crystal	space group	case	functional	remark	E(pair) − E(isolated defects) [eV]
Al$_{2}$Hf$_{5}$CaN$_{2}$	P1, #1	short dopant–dopant distance	optB88-vdW	doubtful: it includes the strain energy of another functional's geometry	-0.106
Ca2In4O7N	Cm	close pair	PBE0	doubtful: it includes the strain energy of another functional's geometry	-1.316
Al$_{5}$B$_{20}$C$_{2}$N$_{23}$	P1, #1	dopants far apart	B3PW91	doubtful: it includes the strain energy of another functional's geometry	0.095
BiGa$_{8}$Se$_{7}$	P$\bar{3}$m1, #164	middle one of the dopant pairs	LDA	doubtful: it includes the strain energy of another functional's geometry	-0.152
CoPt3Ni2Al5Cd	P1	far pair	r²SCAN+rVV10	not the ground state; doubtful: it includes the strain energy of another functional's geometry	0.051
Ca4Y7PbO16	C2	middle pair	GGA-PBEsol	-	-0.561
Ag$_{4}$Pt$_{7}$IrZr$_{4}$	C2/m, #12	short dopant–dopant distance	MS-B86bl	doubtful: it includes the strain energy of another functional's geometry	0.028
Ga$_{5}$In$_{2}$GeP$_{2}$As$_{6}$	Amm2, #38	dopants far apart	r²SCAN+D3(BJ)-ATM	doubtful	-0.036